First-principles data

α-cristobalite SiO₂(101) at a hydroxyl coverage of 4.9 nm⁻² (one OH per silanol Si), reaction O-GeCl3* + H2O → O-GeCl2(OH)* + HCl (co-reactant's ligand exchange; following O-H* + GeCl4 → O-GeCl3* + HCl; the grafted Ge is bonded to one O of the surface), computational cell spanning 1.63 nm^2 by transition-state theory on HSE06-D3(BJ)//r²SCAN+rVV10 with a CCSD(T) cluster correction (remark: r2SCAN+rVV10 missed its lab check on barriers) => log10(k_f/s⁻¹) at 300 °C starting from the adsorbed pre-reaction complex 2.1, log10(k_f/s⁻¹) at 400 °C starting from the adsorbed pre-reaction complex 3.4
β-Si₃N₄(0001) terminated with 6.0 NH₂/nm² and 6.0 NH/nm², etch step (*N)2(*NH)Si(NH2) + HCl(g) + H2O(g) → (*N)2(*NH)SiCl + H2O(g) + NH3(g) (HCl replacing NH2, with H2O as the proton's relay), in-plane supercell area: 1.50 nm2 by transition-state theory on ωB97M-V//r²SCAN+rVV10 (remark: r2SCAN+rVV10 missed its lab check on barriers; a higher saddle may lie on the way; the saddle covers only a later part of the step) => log10 of the rate coefficient in s⁻¹ for crossing the activation barrier from the adsorbed state, 25 °C -20.7, log10 of the rate coefficient in s⁻¹ for crossing the activation barrier from the adsorbed state, 250 °C -5.9, log10 of the rate coefficient in s⁻¹ for crossing the activation barrier from the adsorbed state, 600 °C 2.1
hydroxylated (0001) surface of α-Al₂O₃ with a bridging OH density of 15.3 nm⁻², reaction O-H* + [Cu(iPr-amd)]2 → O-Cu2(iPr-amd)* + HiPr-amd (first ligand exchange; iPr-amd = N,N'-diisopropylacetamidinato), 1.37 nm² simulation cell by transition-state theory on ωB97M-V//r²SCAN+rVV10 (remark: r2SCAN+rVV10 missed its lab check on barriers; the products lie above the transition state) => lg(k/s⁻¹), adsorbed state → TS, at 100 °C -7.1, lg(k/s⁻¹), adsorbed state → TS, at 200 °C -3.0, lg(k/s⁻¹), adsorbed state → TS, at 300 °C -0.3, lg(k/s⁻¹), adsorbed state → TS, at 400 °C 1.6